## As dangling bond (backed by two Ga) with added OH near the interface of Al2O3 on As-terminated GaAs(001), 0.7 Å deep in GaAs, interface 1, top As-terminated GaAs(001)/Al2O3 interface
HISS results
remark: one site in one model; shallow levels aren't counted; a lower structure may be missing; the passivant doesn't stay bonded at the defect; the defect moves or rebonds away from this site
stable charge state for EF from EV to EC in GaAs: 0.00 e

## an O vacancy near the interface of HfO2 on GaAs(110), 4.2 Å into the amorphous HfO2 from interface 1, the upper (110) face of GaAs against HfO2, at a site bonded to 4 Hf
r2SCAN meta-GGA results
remark: one site in one model; shallow levels aren't counted; the defect moves or rebonds away from this site; a lower structure may be missing
stable charge state for EF from EV to EC in GaAs: 2 e